Computed values

r²SCAN+rVV10 predicts that the 8-formula-unit CaTiO3 perovskite supercell with 3 Hf substituted for Ti (single quasirandom atomic arrangement, relaxed to σ_ij = 0) (remark: not checked against measurements) has a total energy relative to the perovskite end members (0.625 CaTiO3 + 0.375 CaHfO3) of 65.9 meV per formula unit.